Calculated properties

With MS2, we obtain for V5RhIn2 (space group P-4m2) (remark: doubtful: it includes the strain energy of another functional's geometry) a formation energy of -0.1 eV/atom.

Calculations on Rh8Ag (space group I4/mmm) (on the lattice of Pt8Ag) with HSE yield a density of states within about 0.2 eV of the Fermi level of 0.914 states/eV per atom.

With GGA-PBEsol, we obtain for Cd2Pb (space group Fm-3m) a volume of 28 Å³/atom.

With PET-OMat-S (machine-learned potential), we obtain for AsIn4PSb2 (space group Pmm2) an energy relative to the P-4m2 order of -2.712 meV/atom.